YZr2Ni (P4mm) was studied in DFT-r2SCAN, where its minimum Zr–Ni interatomic distance equals 2.69 Å, its minimum Y–Ni interatomic distance equals 3.01 Å and its nearest-neighbour spacing d(Zr–Zr) equals 3.12 Å.